Relaxed structures from a DFT study of CHCHCC adsorbed on Ir(100)

They can include metastable forms and reference structures, such as a clean host or a free molecule. Learned potentials proposed many of the starting structures, and made any amorphous part.

A slab (C4H2Ir80), relaxed in rev-vdW-DF2 with the first 48 atoms held:
86
Lattice="10.9144 0 0 0 10.9144 0 0 0 25" pbc="T T F"
Ir 0 0 6
Ir 2.729 0 6
Ir 5.457 0 6
Ir 8.186 0 6
Ir 0 2.729 6
Ir 2.729 2.729 6
Ir 5.457 2.729 6
Ir 8.186 2.729 6
Ir 0 5.457 6
Ir 2.729 5.457 6
Ir 5.457 5.457 6
Ir 8.186 5.457 6
Ir 0 8.186 6
Ir 2.729 8.186 6
Ir 5.457 8.186 6
Ir 8.186 8.186 6
Ir 1.364 1.364 7.929
Ir 4.093 1.364 7.929
Ir 6.822 1.364 7.929
Ir 9.55 1.364 7.929
Ir 1.364 4.093 7.929
Ir 4.093 4.093 7.929
Ir 6.822 4.093 7.929
Ir 9.55 4.093 7.929
Ir 1.364 6.822 7.929
Ir 4.093 6.822 7.929
Ir 6.822 6.822 7.929
Ir 9.55 6.822 7.929
Ir 1.364 9.55 7.929
Ir 4.093 9.55 7.929
Ir 6.822 9.55 7.929
Ir 9.55 9.55 7.929
Ir 0 0 9.859
Ir 2.729 0 9.859
Ir 5.457 0 9.859
Ir 8.186 0 9.859
Ir 0 2.729 9.859
Ir 2.729 2.729 9.859
Ir 5.457 2.729 9.859
Ir 8.186 2.729 9.859
Ir 0 5.457 9.859
Ir 2.729 5.457 9.859
Ir 5.457 5.457 9.859
Ir 8.186 5.457 9.859
Ir 0 8.186 9.859
Ir 2.729 8.186 9.859
Ir 5.457 8.186 9.859
Ir 8.186 8.186 9.859
Ir 1.37 1.371 11.817
Ir 4.096 1.363 11.825
Ir 6.824 1.364 11.794
Ir 9.565 1.39 11.794
Ir 1.364 4.088 11.817
Ir 4.092 4.086 11.813
Ir 6.821 4.098 11.821
Ir 9.551 4.102 11.813
Ir 1.357 6.821 11.817
Ir 4.087 6.808 11.816
Ir 6.821 6.823 11.838
Ir 9.54 6.821 11.831
Ir 1.36 9.54 11.813
Ir 4.088 9.542 11.812
Ir 6.825 9.547 11.814
Ir 9.551 9.529 11.813
Ir 0.019 0.001 13.62
Ir 8.324 0.009 13.648
Ir 2.729 2.733 13.644
Ir 10.913 2.736 13.64
Ir 5.446 5.438 13.64
Ir 2.725 5.452 13.638
Ir 8.191 5.454 13.649
Ir 10.911 5.455 13.639
Ir 2.72 8.172 13.637
Ir 10.903 8.178 13.645
Ir 2.702 10.906 13.63
Ir 8.182 2.724 13.744
Ir 5.447 8.175 13.687
Ir 5.349 10.883 13.72
Ir 5.451 2.716 13.756
Ir 8.139 8.237 13.756
C 6.813 1.693 14.833
C 6.967 0.307 15.106
C 6.737 8.706 15.266
C 6.295 10.074 15.633
H 6.698 7.975 16.087
H 5.627 10.176 16.498

A slab (C4H2Ir80), relaxed in rev-vdW-DF2 with the first 48 atoms held:
86
Lattice="10.9144 0 0 0 10.9144 0 0 0 25" pbc="T T F"
Ir 0 0 6
Ir 2.729 0 6
Ir 5.457 0 6
Ir 8.186 0 6
Ir 0 2.729 6
Ir 2.729 2.729 6
Ir 5.457 2.729 6
Ir 8.186 2.729 6
Ir 0 5.457 6
Ir 2.729 5.457 6
Ir 5.457 5.457 6
Ir 8.186 5.457 6
Ir 0 8.186 6
Ir 2.729 8.186 6
Ir 5.457 8.186 6
Ir 8.186 8.186 6
Ir 1.364 1.364 7.929
Ir 4.093 1.364 7.929
Ir 6.822 1.364 7.929
Ir 9.55 1.364 7.929
Ir 1.364 4.093 7.929
Ir 4.093 4.093 7.929
Ir 6.822 4.093 7.929
Ir 9.55 4.093 7.929
Ir 1.364 6.822 7.929
Ir 4.093 6.822 7.929
Ir 6.822 6.822 7.929
Ir 9.55 6.822 7.929
Ir 1.364 9.55 7.929
Ir 4.093 9.55 7.929
Ir 6.822 9.55 7.929
Ir 9.55 9.55 7.929
Ir 0 0 9.859
Ir 2.729 0 9.859
Ir 5.457 0 9.859
Ir 8.186 0 9.859
Ir 0 2.729 9.859
Ir 2.729 2.729 9.859
Ir 5.457 2.729 9.859
Ir 8.186 2.729 9.859
Ir 0 5.457 9.859
Ir 2.729 5.457 9.859
Ir 5.457 5.457 9.859
Ir 8.186 5.457 9.859
Ir 0 8.186 9.859
Ir 2.729 8.186 9.859
Ir 5.457 8.186 9.859
Ir 8.186 8.186 9.859
Ir 1.379 1.361 11.807
Ir 4.098 1.37 11.8
Ir 6.817 1.363 11.804
Ir 9.545 1.361 11.803
Ir 1.376 4.085 11.811
Ir 4.088 4.097 11.814
Ir 6.816 4.095 11.8
Ir 9.55 4.08 11.802
Ir 1.366 6.826 11.835
Ir 4.099 6.824 11.815
Ir 6.832 6.833 11.829
Ir 9.55 6.815 11.826
Ir 1.352 9.546 11.808
Ir 4.098 9.547 11.821
Ir 6.821 9.55 11.823
Ir 9.537 9.551 11.827
Ir 5.457 0.016 13.634
Ir 8.173 0.03 13.631
Ir 0 2.713 13.623
Ir 2.739 2.727 13.636
Ir 5.46 2.735 13.631
Ir 8.178 2.729 13.629
Ir 0.002 5.378 13.623
Ir 8.169 5.423 13.628
Ir 2.742 5.456 13.644
Ir 5.459 5.457 13.634
Ir 5.464 8.184 13.646
Ir 2.753 0.035 13.745
Ir 10.873 0.064 13.702
Ir 8.168 8.221 13.74
Ir 0.013 7.97 13.816
Ir 2.716 8.201 13.756
C 1.806 9.639 14.854
C 0.401 9.634 15.139
C 9.314 8.102 15.408
C 10.542 8.663 15.873
H 8.989 7.264 16.042
H 0.108 8.18 16.734
